Simulation summary

Calculations on a nearest-neighbor F_O–Hf_Al pair in theta-aluminum oxide (lowest-energy configuration for each charge state) with HSE06 (remark: the supercell may bias an open shell's anisotropy; not checked against measurements) yield a slope of the formation energy with tensile biaxial strain in the (001) plane (charge -1, Fermi level at the valence band top) of -272 meV/% and a slope of the formation energy with tensile strain under uniaxial stress along [100] (charge -1, Fermi level at the valence band top) of -90 meV/%.

With HSE06, we obtain for a nearest-neighbor Sn_Si–Oᵢ pair in quartz (silica) (P3₂21) (lowest-energy configuration for each charge state) (remark: the supercell may bias an open shell's anisotropy; not checked against measurements) a slope of the formation energy with tensile biaxial strain in the (001) plane (charge +2, Fermi level at the valence band top) of -60 meV/%, a slope of the formation energy with tensile strain under uniaxial stress along [100] (charge +2, Fermi level at the valence band top, minimum over orientations) of -65 meV/% and a slope of the formation energy with tensile strain under uniaxial stress along [100] (charge +2, Fermi level at the valence band top, maximum over orientations) of 20 meV/%.

Calculations on Fe on Al's site in rhombohedral LaAlO3 (R-3c) (in its lowest form at each charge) with r2SCAN (remark: rough, as the host's stress is far from linear; the spin is unsure; the supercell may bias an open shell's anisotropy; not checked against measurements) yield a slope of the formation energy with tensile biaxial strain in the (001) plane (charge +1, Fermi level at the valence band top) of -13 meV/%, a slope of the formation energy with tensile strain under uniaxial stress along [100] (charge +1, Fermi level at the valence band top, minimum over orientations) of -5 meV/% and a slope of the formation energy with tensile strain under uniaxial stress along [100] (charge +1, Fermi level at the valence band top, maximum over orientations) of -1 meV/%.

Calculations on the point defect Fe_Hf in zircon-type hafnium silicate (lowest-energy configuration for each charge state) with HSE06 (remark: the supercell may bias an open shell's anisotropy; not checked against measurements) yield a slope of the formation energy with tensile biaxial strain in the (001) plane (charge -1, Fermi level at the valence band top) of 92 meV/% and a slope of the formation energy with tensile strain under uniaxial stress along [100] (charge -1, Fermi level at the valence band top) of 44 meV/%.

Calculations on N on O's site next to N on O's site in monoclinic HfO2 (P21/c) (in its lowest form at each charge) with HSE06 (remark: the spin is unsure; the supercell may bias an open shell's anisotropy; not checked against measurements) yield a slope of the formation energy with tensile biaxial strain in the (001) plane (charge +2, Fermi level at the valence band top) of -43 meV/% and a slope of the formation energy with tensile strain under uniaxial stress along [100] (charge +2, Fermi level at the valence band top) of 13 meV/%.

Calculations on a nearest-neighbor La_Hf–Ti_Hf pair in ordered Hf₀.₅Zr₀.₅O₂ (Pc) (atomically ordered alloy, global-minimum geometry for each charge state q) with DD-r2SCAN (remark: the pair may not be bound; the supercell may bias an open shell's anisotropy; not checked against measurements) yield a slope of the formation energy with tensile biaxial strain in the (001) plane (charge -2, Fermi level at the valence band top) of -242 meV/% and a slope of the formation energy with tensile strain under uniaxial stress along [100] (charge -2, Fermi level at the valence band top) of -33 meV/%.

With DD-r2SCAN, we obtain for a nearest-neighbor Mg_Zr–Ti_Zr pair in m-zirconium dioxide (lowest-energy configuration for each charge state) (remark: the pair may not be bound; the supercell may bias an open shell's anisotropy; not checked against measurements) a slope of the formation energy with tensile biaxial strain in the (001) plane (charge -3, Fermi level at the valence band top) of -53 meV/% and a slope of the formation energy with tensile strain under uniaxial stress along [100] (charge -3, Fermi level at the valence band top) of -127 meV/%.

With r2SCAN, we obtain for a nearest-neighbor Sc_Mg–Ti_Mg pair in rocksalt magnesium oxide (lowest-energy configuration for each charge state) (remark: the supercell may bias an open shell's anisotropy; not checked against measurements) a slope of the formation energy with tensile biaxial strain in the (001) plane (charge +1, Fermi level at the valence band top, minimum over orientations) of -107 meV/%, a slope of the formation energy with tensile biaxial strain in the (001) plane (charge +1, Fermi level at the valence band top, maximum over orientations) of -100 meV/%, a slope of the formation energy with tensile strain under uniaxial stress along [110] (charge +1, Fermi level at the valence band top, minimum over orientations) of -73 meV/% and a slope of the formation energy with tensile strain under uniaxial stress along [110] (charge +1, Fermi level at the valence band top, maximum over orientations) of -22 meV/%.

Calculations on a nearest-neighbor Cl_O–Zn_Cu pair in Cu₂O (copper(I) oxide) (Pn-3m) (lowest-energy configuration for each charge state) with DD-r2SCAN (remark: the supercell may bias an open shell's anisotropy; not checked against measurements) yield a slope of the formation energy with tensile biaxial strain in the (001) plane (charge +1, Fermi level at the valence band top, minimum over orientations) of -63 meV/%, a slope of the formation energy with tensile biaxial strain in the (001) plane (charge +1, Fermi level at the valence band top, maximum over orientations) of 14 meV/%, a slope of the formation energy with tensile strain under uniaxial stress along [110] (charge +1, Fermi level at the valence band top, minimum over orientations) of -19 meV/% and a slope of the formation energy with tensile strain under uniaxial stress along [110] (charge +1, Fermi level at the valence band top, maximum over orientations) of 8 meV/%.